{"formula": "α-cristobalite SiO2(101) surface with 4.9 single silanol groups per nm²", "case": "band of the antisymmetric Si-O stretch of O bonded to two Si (one mode per cell) at the reacting site before the step O-SiMe3* + AlCl3 → O-AlCl2* + SiMe3Cl (earlier: SiMe3(NMe2) binds at O-H and loses NMe2 as HNMe2), 1.6 nm² supercell", "xc": "r²SCAN+rVV10", "remark": "such values missed their lab check in r2SCAN+rVV10", "harmonic wavenumber [cm-1]": 1086, "harmonic wavenumber with D in place of H [cm-1]": 1086}
{"formula": "bare Ru(0001)", "case": "band of the Ru-F stretch of F bonded to Mo and Ru (mixed with the antisymmetric Mo-F stretch of F bonded to Mo and Ru; 3 modes per cell) at the reacting site after the step MoF6 → MoF5* + F*, 1.0 nm² cell", "xc": "r²SCAN+rVV10", "remark": "such values missed their lab check in r2SCAN+rVV10; the product may have lower forms", "harmonic wavenumber (intensity-weighted mean) [cm-1]": 346}
{"formula": "hydroxylated m-HfO2(-111) with 2.3 terminal and 2.3 bridging OH groups per nm²", "case": "band of the bend of OH bonded to two Hf (the 3rd highest in wavenumber of 4 such; one mode per cell) at the reacting site after the step O-H* + Si(nPr)Cl3 → O-Si(nPr)Cl2* + HCl, 1.3 nm² supercell", "xc": "PBEsol", "remark": "such values missed their lab check in r2SCAN+rVV10; the product may have lower forms", "harmonic wavenumber [cm-1]": 936}
{"formula": "bare Mo(110)", "case": "loss peak (mostly the symmetric C-H stretch of CH3 bonded to Si) in the infrared difference spectrum (after less before, reacting groups only, field normal to the surface, 20 cm-1 line width) of the step F* + SiMe3* → SiMe3F (earlier: SiMe3F dissociates at its bond to F), 1.1 nm² cell", "xc": "r²SCAN+rVV10", "remark": "such values missed their lab check in r2SCAN+rVV10; the product may have lower forms", "harmonic wavenumber [cm-1]": 2994}
{"formula": "H/Si(100)-(2×1) at 1 ML coverage (one H on each dimerized Si)", "case": "band of the bend of CH bonded to two C and Hf (the 6th highest in wavenumber of 6 such; 2 modes per cell) at the reacting site after the step Si-H* + Hf(MeCp)2Me(OMe) → Si-Hf(MeCp)2(OMe)* + CH4, 1.2 nm² supercell", "xc": "PBEsol", "remark": "the product may have lower forms", "harmonic wavenumber (intensity-weighted mean) [cm-1]": 773}
{"formula": "β-Si3N4(0001) with 6.0 NH2 and 6.0 NH per nm²", "case": "band of the Si-N stretch of NH2 bonded to Si (2 modes per cell) at the reacting site before the step N-H* + SiMe2(NMe2)2 → N-SiMe(NMe2)2* + CH4, 1.5 nm² cell", "xc": "r²SCAN+rVV10", "remark": "such values missed their lab check in r2SCAN+rVV10", "harmonic wavenumber (intensity-weighted mean) [cm-1]": 837, "harmonic wavenumber with D in place of H [cm-1]": 795}